formula  space group  system  method  result
tetragonal Fe3Co(100) surface  P4/nmm  4.2 Å thin film  PBEsol+DMFT  maximum PM-phase persistent d-shell moment 2.751 Bohr magnetons; largest instantaneous d-shell magnetic moment 2.890 Bohr magnetons
Li6Ni2Ag  C2/m  -  PBEsol+DMFT  maximum PM-phase persistent d-shell moment 0.095 Bohr magnetons; largest instantaneous d-shell magnetic moment 0.884 Bohr magnetons; ratio of the quasiparticle effective mass to the band mass 1.244